Calculated properties

Q: What does DFT-PBEsol give for the (010) surface of Mg2Ta2Mo3N8 [Cmc21] (remark: may be polar)?
A: The γ_surf is 2.59 J m⁻².

Q: What does DFT-r2SCAN give for cubic Ag3AlO4 (210) [P-43n, No. 218]?
A: The γ_surf is 0.81 J m⁻².